Computed values

Calculations on a N_O center in triclinic ZrCaGeO5 (P-1) (atomic position 2i: 0.31, 0.89, 0.63) with DFT-HSE06 (remark: further charges may be stable) yield a (3+/2+) level relative to the valence band maximum of 1.54 eV, a (3+/2+) level's depth below the conduction band minimum of 4.12 eV, a (2+/+) level relative to the valence band maximum of 1.99 eV, a (2+/+) level's depth below the conduction band minimum of 3.67 eV, a (+/0) level relative to the valence band maximum of 2.24 eV and a (+/0) level's depth below the conduction band minimum of 3.42 eV.

Calculations on a v_N center in tetragonal SnMgN2 (I-42d) with r²SCAN with HSE06 band edges yield a (2+/+) level relative to the valence band maximum of 0.25 eV, a (2+/+) level's depth below the conduction band minimum of 1.92 eV, a (+/0) level relative to the valence band maximum of 2.15 eV and a (+/0) level's depth below the conduction band minimum of 0.03 eV.

With DFT-r2SCAN, we obtain for the La_Al-Y_Al associate in alpha-Al2O3 (remark: some electrons of La_Al–Y_Al(-2) may be the host's own) a (−/2−) level relative to the valence band maximum of 7.34 eV.

Calculations on a H_i center in orthorhombic Tb2S3 (Pnma) with DFT-HSE06 (remark: 4f levels left out) yield a (+/−) level relative to the valence band maximum of 1.18 eV and a (+/−) level's depth below the conduction band minimum of 0.14 eV.

With r²SCAN with HSE06 band edges, we obtain for a S_O center in brookite (TiO2) (8c site (0.18, 0.51, 0.35)) (remark: further charges may be stable) a (4+/0) level relative to the valence band maximum of 2.35 eV and a (4+/0) level's depth below the conduction band minimum of 1.52 eV.

Calculations on a Te_i center in chalcopyrite InAgTe2 with DD-RSH-CAM yield a (+/0) level relative to the valence band maximum of 0.20 eV and a (+/0) level's depth below the conduction band minimum of 1.06 eV.

Calculations on Cl on Se's site in trigonal Se (P3121) with DFT-HSE06 yield a (+/0) level relative to the valence band maximum of 0.52 eV, a (+/0) level's depth below the conduction band minimum of 1.05 eV, a (0/−) level relative to the valence band maximum of 0.95 eV and a (0/−) level's depth below the conduction band minimum of 0.62 eV.

Calculations on the In_Hf-La_Hf associate in monoclinic HfO2 (P21/c) with DFT-HSE06 (remark: the host may rearrange around In_Hf–La_Hf(+1); a lower state of In_Hf–La_Hf(+1) may be missing; the host may rearrange around In_Hf–La_Hf(0)) yield a (+/0) level relative to the valence band maximum of 0.24 eV and a (+/0) level's depth below the conduction band minimum of 5.44 eV.

With DFT-HSE06, we obtain for a v_Mg center in monoclinic WMgO4 (remark: further charges may be stable) a (3+/2+) level relative to the valence band maximum of 0.71 eV, a (3+/2+) level's depth below the conduction band minimum of 4.14 eV, a (2+/2−) level relative to the valence band maximum of 1.33 eV and a (2+/2−) level's depth below the conduction band minimum of 3.51 eV.

Calculations on Li on Zn's site in Zn4V2O9 (P21) (site 2a at 0.26 0.38 0.74) with r²SCAN with HSE06 band edges yield a (0/−) level relative to the valence band maximum of 0.86 eV and a (0/−) level's depth below the conduction band minimum of 3.14 eV.

Calculations on a F_O center in Rh2O3(II)-type In2O3 (4c site (0, 0.96, 0.25)) with DD-RSH-CAM yield a (+/0) level relative to the valence band maximum of 3.35 eV and a (+/0) level's depth below the conduction band minimum of 0.01 eV.

With DD-RSH-CAM, we obtain for P vacancy in orthorhombic SiP2 (Pbam) (site 4g at 0.17 0.3 0) (remark: further charges may be stable) a (+/0) level relative to the valence band maximum of 0.57 eV, a (+/0) level's depth below the conduction band minimum of 1.38 eV, a (0/−) level relative to the valence band maximum of 1.15 eV and a (0/−) level's depth below the conduction band minimum of 0.79 eV.